Simulation summary

the vapor-phase conversion of WHCl4 and SiH4 into WH2Cl3 and SiH3Cl by exchange of ligands was studied in PW6B95-D3(BJ)//ωB97X-D3(BJ) (ωB97X-V for some structures) (remark: not checked against measurements; strong spin-orbit coupling is left out), where its enthalpy barrier at 298 K with respect to the free reactants on the doublet potential energy surface equals 34.2 kJ mol⁻¹.
A Zn atom (bonded to 5 O; 3.98 Å from the defect) at an O vacancy holding one H (charge +1; as H on metal; the missing O was bonded to 1 Ga and 3 Zn; nearest metals Zn at 1.9 Å, Zn at 1.9 Å, Ga at 2.0 Å, Zn at 2.4 Å and Zn at 3.7 Å) in amorphous GaZnO_x (Ga/Zn = 1/1) was studied in r²SCAN (remark: not checked against measurements; a learned potential made the glass; without the cell's charged background, about 0.2 eV higher per unit of positive charge; with the core hole its sign may differ), where its initial-state chemical shift of the Zn 1s binding energy from its mean in the defect-free film equals -0.14 eV and its initial-state Zn 1s core-level binding energy shift relative to the same atom in the defect-free structure equals 0.09 eV.
An O atom (in C3H5O2; bonded to C, and to Zr of the surface; one of 2 alike) of reacted EtCOOH (split into C3H5O2 (on Zr) and H (on O)) on bare monoclinic ZrO2(-111) (coverage 0.75 per nm²) was studied in r2SCAN on r2SCAN+rVV10 geometries (remark: other products may be lower), where its initial-state Bader charge of O (no core hole) equals -1.25 e, its atoms-in-molecules (AIM) charge on O with the core vacancy present and its charge counted equals -0.73 e, its ΔN_Bader of the adsorbate (core-hole state minus ground state, overestimates charge transfer) equals 0.21 and its highest minus lowest initial-state O 1s core-level shift (CLS) among like atoms equals 0.20 eV.
Within r²SCAN, GaSb (space group F-43m) (in shear on (111) along [11-2], other stresses relaxed) is found to have an energy increase ΔE relative to the unsheared crystal at 1.4% shear strain of 0.5 meV per atom, an energy increase ΔE relative to the unsheared crystal at 3.5% shear strain of 3.1 meV per atom, an energy increase ΔE relative to the unsheared crystal at 7% shear strain of 11.9 meV per atom, an energy increase ΔE relative to the unsheared crystal at 10.5% shear strain of 25.7 meV per atom, an energy increase ΔE relative to the unsheared crystal at 14% shear strain of 43.9 meV per atom and an energy increase ΔE relative to the unsheared crystal at 17.5% shear strain of 65.3 meV per atom.
Within HSE06-D3(BJ)//r2SCAN+rVV10 with a CCSD(T) cluster correction, the etch step (*Si)(*SiH)2Si(OCH3) + HF(g) → (*Si)(*SiH)SiF(OCH3) + *SiH2 (HF breaking the Si-Si chain bond) on H-terminated Si(110) (one H per surface Si atom) (periodic slab with a lateral area of 1.25 nm²) (remark: r2SCAN+rVV10 missed its lab check on barriers) is found to have a barrier height ΔE‡ above the adsorbed pre-reaction complex of 2.15 eV, an ETS (relative to separated reactants) of 1.87 eV and a reverse activation barrier of 2.08 eV.
Be on the Bi site in rhombohedral Bi2Te3 (space group R-3m) was studied in r2SCAN+rVV10 with HSE06 band edges + a hydrogenic model with r2SCAN's band mass (remark: spin-orbit coupling matters here, and is left out; this method missed its lab check), where its charge-state transition level (0/-) referenced to the VBM equals 0.00 eV and its charge-state transition level (0/-) under the CBM equals 0.84 eV.
SiH4 adsorbed on Si-terminated TaSi2(10-12) precovered with 7.9 CH3 per nm² (1.53 nm² cell) was studied in rev-vdW-DF2 (remark: this method missed its lab check on clean surfaces; the surface itself rearranges; the layer rearranges into a higher form than its reference, and a lower one may exist; it may split as it lands; an adsorbed state may be short-lived; the layer has a lower arrangement that the search missed), where its ΔE_ads relative to the clean surface (positive = weaker adsorption) equals 0.00 eV.
Within rev-vdW-DF2 with spin-orbit coupling, a 180°-twisted heterobilayer of MgCl2 atop PtS2 with the stacking sequence AbC AcB (stacking written from the bottom layer up, anion sites capitalized, lattice mismatch fully accommodated by strain) (remark: not checked against measurements) is found to have an E_VBM − E_vac (top-side vacuum, k at 0.33 of Γ→K) of -6.252 eV, a layer 1 contribution to the VBM (layers counted from the bottom) of 96 %, a layer 2 contribution to the VBM (layers counted from the bottom) of 4 %, a lowest conduction-band energy referred to the vacuum above (at 0.46 of the way from the zone centre to M) of -4.605 eV, a fraction of the CBM probability density in layer 1 from the bottom of 99 % and a fraction of the CBM probability density in layer 2 from the bottom of 1 %.